DFT results

At the rVV10 level, ordered PtSe₁.₂Te₀.₈ [P3m1] shows a density of states within about 0.4 eV of the Fermi level of 0.360 states/eV per atom.
According to r²SCAN, Mo₃Ta₄ [P6/mmm] has a density of states within about 0.4 eV of the Fermi level of 0.784 states/eV per atom.
At the PBEsol level, MoN₆Ti₅ [I4/mmm] shows a density of states within about 0.4 eV of the Fermi level of 0.760 states/eV per atom and an energy of mixing from MoN and TiN in the Pm-3m structure of -12.17 meV/atom.
At the optB88-vdW level, a neutral Tc-on-Cl antisite in TcF2Cl2 [Cmmm] (30-atom cell) shows a density of states within about 0.4 eV of the Fermi level of 0.756 states/eV per atom.
According to HISS, AsSc₄Te₄ [I4/m] has a density of states within about 0.4 eV of the Fermi level of 0.319 states/eV per atom.
At the LDA level, In-site Cd in In₂Ti₅ [C2/m] (on 1 of 8 sublattice sites) shows a density of states within about 0.4 eV of the Fermi level of 1.204 states/eV per atom.
At the WC level, Zn-site In in BiY₅Zn₂ [I4/mcm] (on 1 of 8 sublattice sites) shows a density of states within about 0.4 eV of the Fermi level of 1.002 states/eV per atom.
According to TM, AuRu₂Ti₃ [P4/mmm] has a density of states within about 0.4 eV of the Fermi level of 0.744 states/eV per atom.
At the r²SCAN level, O-site N in Hf₃OZr [Pm-3m] (on 1 of 8 sublattice sites) shows a density of states within about 0.4 eV of the Fermi level of 0.690 states/eV per atom.
According to TM, BiPdS [P2₁3] has a density of states within about 0.4 eV of the Fermi level of 0.414 states/eV per atom.
At the r²SCAN level, Pb substituting for Si in A15 V3Si [Pm-3n] (12.5% Pb) shows a density of states within about 0.4 eV of the Fermi level of 1.076 states/eV per atom.
At the r2SCAN+D3(BJ)-ATM level, S-site P (next to 1 Mo and 2 Ti) in Mo₃S₂Se₆Ti [Cm] (on 1 of 4 sublattice sites) shows a density of states within about 0.4 eV of the Fermi level of 0.313 states/eV per atom.